Computed values

cubic Ru (space group Fm-3m), under [110] uniaxial compressive stress | r2SCAN meta-GGA | true compressive stress at 0.8% compression 4.20 GPa | true compressive stress at 2% compression 11.1 GPa | true compressive stress at 4% compression 23.8 GPa | true compressive stress at 6% compression 39.1 GPa
CdTe (space group F-43m), in compression along [111], other stresses relaxed | RPBE | true compressive stress at 24% compression 8.17 GPa